Calculated properties

| crystal | symmetry | theory | result |
|---|---|---|---|
| CuIrMg2 | P4/mmm | r²SCAN | enthalpy of formation -0.24 eV/atom |
| tribarium diantimonide | P-3m1 | r²SCAN+rVV10 | electron effective mass in the ab plane 0.42 mₑ; electron effective mass along c 0.36 mₑ |